{"formula": "tetragonal Au5CuSi", "sg": "P4/mmm", "xc": "r2SCAN", "mass density [g/cm3]": 15.11, "ΔE vs. competing phases [meV atom⁻¹]": 31, "electronic DOS g(EF) [per eV per atom]": 0.30}
{"formula": "CuAl5O8", "sg": "F-43m", "xc": "r²SCAN+rVV10", "mass density [g/cm3]": 4.23, "ΔE vs. competing phases [meV atom⁻¹]": 118, "crystal binding energy relative to isolated atoms [eV per atom]": 6.21}
{"formula": "rhombohedral CuTi4N2", "sg": "R-3m", "xc": "r2SCAN", "mass density [g/cm3]": 5.41, "ΔE vs. competing phases [meV atom⁻¹]": 92, "crystal binding energy relative to isolated atoms [eV per atom]": 5.76, "electronic DOS g(EF) [per eV per atom]": 0.38}
{"formula": "spinel Rh2MgO4", "xc": "r²SCAN+rVV10", "mass density [g/cm3]": 6.31, "ΔE vs. competing phases [meV atom⁻¹]": 12, "crystal binding energy relative to isolated atoms [eV per atom]": 5.08}
{"formula": "orthorhombic bilayer strontium ruthenate", "sg": "Ccce", "xc": "r2SCAN", "mass density [g/cm3]": 6.09, "ΔE vs. competing phases [meV atom⁻¹]": -1, "crystal binding energy relative to isolated atoms [eV per atom]": 5.39, "electronic DOS g(EF) [per eV per atom]": 0.24}
{"formula": "GaOsO4", "sg": "I41md", "xc": "r2SCAN", "mass density [g/cm3]": 8.61, "ΔE vs. competing phases [meV atom⁻¹]": 4, "crystal binding energy relative to isolated atoms [eV per atom]": 5.22, "electronic DOS g(EF) [per eV per atom]": 0.03}
{"formula": "rhombohedral In3ScTe6", "sg": "R3", "xc": "r²SCAN+rVV10", "mass density [g/cm3]": 6.04, "ΔE vs. competing phases [meV atom⁻¹]": 87, "crystal binding energy relative to isolated atoms [eV per atom]": 3.31}
{"formula": "monoclinic InAu8Ag2", "sg": "C2/m", "xc": "r2SCAN", "mass density [g/cm3]": 16.17, "ΔE vs. competing phases [meV atom⁻¹]": 8, "crystal binding energy relative to isolated atoms [eV per atom]": 3.29, "electronic DOS g(EF) [per eV per atom]": 0.27}
{"formula": "hexagonal ZnPr", "sg": "P6_3/mmc", "xc": "r²SCAN+rVV10", "mass density [g/cm3]": 6.78, "electronic DOS g(EF) [per eV per atom]": 0.547}
{"formula": "Ca5ZnO6", "sg": "C2", "xc": "r²SCAN+rVV10", "mass density [g/cm3]": 3.84, "ΔE vs. competing phases [meV atom⁻¹]": 51, "crystal binding energy relative to isolated atoms [eV per atom]": 5.45}
{"formula": "tetragonal V3Rb5O10", "sg": "P4_12_12", "xc": "r²SCAN+U", "mass density [g/cm3]": 3.56, "ΔE vs. competing phases [meV atom⁻¹]": -7}
{"formula": "rhombohedral neodymium oxyfluoride", "lab value": "NdOF (phase not stated): density = 6.69 g/cm³", "xc": "vdW-DF3-opt2", "mass density [g/cm3]": 6.67, "ΔE vs. competing phases [meV atom⁻¹]": -51}
{"formula": "NbRuP", "sg": "Pnma", "xc": "r2SCAN", "mass density [g/cm3]": 8.84, "ΔE vs. competing phases [meV atom⁻¹]": -153, "crystal binding energy relative to isolated atoms [eV per atom]": 6.30, "electronic DOS g(EF) [per eV per atom]": 0.22}
{"formula": "rhombohedral VCu16Gd15O48", "sg": "R3", "xc": "HSE06", "mass density [g/cm3]": 7.94, "ΔE vs. competing phases [meV atom⁻¹]": 167}
{"formula": "orthorhombic KSi3As3", "sg": "Pbam", "xc": "r2SCAN", "mass density [g/cm3]": 3.23, "ΔE vs. competing phases [meV atom⁻¹]": -54, "crystal binding energy relative to isolated atoms [eV per atom]": 3.68}
{"formula": "hexagonal Zr5Ge3", "sg": "P6_3/mcm", "lab value": "density = 7.29 g/cm³ (Mn5Si3 type, x-ray density)", "xc": "r2SCAN", "mass density [g/cm3]": 7.05, "ΔE vs. competing phases [meV atom⁻¹]": -13, "crystal binding energy relative to isolated atoms [eV per atom]": 5.89, "electronic DOS g(EF) [per eV per atom]": 0.42}